## AgAuCdSiS4 (I-4)
DFT (LDA) results
highest zone-center phonon frequency of the computed cell: 500.6 cm⁻¹

## tetragonal W-Pt compound WPt4 (No. 87)
EAM (force field) results
highest zone-center phonon frequency of the computed cell: 156.6 cm⁻¹

## monoclinic NaLi3Be2Te4 (sodium lithium beryllium telluride) (No. 8)
DFT-HSE06 results
highest zone-center phonon frequency of the computed cell: 456.3 cm⁻¹

## rhombohedral PSe3Zn (No. 148)
HSE06+D3 results
highest zone-center phonon frequency of the computed cell: 506.9 cm⁻¹

## beta-MoO3
PET-OMat-S (machine-learned potential) results
highest zone-center phonon frequency of the computed cell: 940.2 cm⁻¹

## MnS (I-4m2)
DFT-HSE06 results
highest zone-center phonon frequency of the computed cell: 292.1 cm⁻¹
largest on-site spin moment: 4.439 Bohr magnetons
lab value: MnS (α, Fm-3m): ordered moment 5 μB (for Mn, low temperature, neutron diffraction)

## orthorhombic Cu2MnZrSe4 (copper manganese zirconium selenide) (No. 38), lattice parameters set to Cu2MnZrS4 values
DFT-PBEsol results
highest zone-center phonon frequency of the computed cell: 323.3 cm⁻¹
largest on-site spin moment: 3.654 Bohr magnetons

## tetragonal Li2MgZnAs2 (lithium magnesium zinc arsenide) (No. 115)
DFT-PBEsol results
highest zone-center phonon frequency of the computed cell: 407.0 cm⁻¹
mixing energy relative to LiMgAs and LiZnAs in the F-43m structure: 16.73 meV atom⁻¹

## tetragonal Cs2I2ORb2 (No. 139)
r2SCAN+D3(BJ)-ATM results
highest zone-center phonon frequency of the computed cell: 242.5 cm⁻¹

## monoclinic Br2Fr2I3P (No. 8)
DFT-r2SCAN results
highest zone-center phonon frequency of the computed cell: 361.6 cm⁻¹
mixing energy relative to Fr2PBr5 and Fr2PI5 in the I4mm structure: 6.859 meV atom⁻¹

## monoclinic Ba2Br2HgOS (No. 8)
DFT-HSE06 results
highest zone-center phonon frequency of the computed cell: 544.7 cm⁻¹

## NiCd3O4 (Pmmm)
DFT-PBEsol results
highest zone-center phonon frequency of the computed cell: 510.5 cm⁻¹
largest on-site spin moment: 1.431 Bohr magnetons